DFT results

compound, symmetry, case, functional, remark, result
Na2NbVS4, P-6m2, "neutral S vacancy (3-fold site), 32-atom cell", N12-SX, doubtful: a label or description may not fit the structure that was computed, calculated highest occupied to lowest unoccupied eigenvalue gap 0.198 eV; net spin magnetisation per cell 4 μ_B; maximum site-projected spin moment 1.626 μ_B
InGa₃As₂Sb₂, "Cmm2, No. 35", -, mBEEF, -, calculated highest occupied to lowest unoccupied eigenvalue gap 0.000 eV
In₇P₄AsSb₂, "Cm, No. 8", "N_P (site 2 of 4), 1-in-12 replacement", r2SCAN, -, calculated highest occupied to lowest unoccupied eigenvalue gap 0.000 eV
Se₂F, "P1, No. 1", "Cl_Se (site 4 of 4), 4.17% Cl substitution", HISS, -, calculated highest occupied to lowest unoccupied eigenvalue gap 1.205 eV; net spin magnetisation per cell 1 μ_B; maximum site-projected spin moment 0.295 μ_B
Zn₃Se₂Te, "P3m1, No. 156", "Teᵢ⁰, supercell of 48 atoms", PBEsol, -, calculated highest occupied to lowest unoccupied eigenvalue gap 0.139 eV
In₄AlSb₅, "I4̄, No. 82", "Ti_Al, 1-in-4 replacement", optB88-vdW, "doubtful: the moment doesn't fit the electron count, so bands are partly filled on this k-mesh", calculated highest occupied to lowest unoccupied eigenvalue gap 0.000 eV
RhSnS, P-1, "Sb substituting for S, 1 in 12", PBEsol, -, calculated highest occupied to lowest unoccupied eigenvalue gap 0.000 eV
Cu₃Nb₂O₈, "P1̄, No. 2", "Mo_Nb, 1-in-4 replacement", HSE06, not the ground state, calculated highest occupied to lowest unoccupied eigenvalue gap 0.541 eV; net spin magnetisation per cell 5 μ_B; maximum site-projected spin moment 0.736 μ_B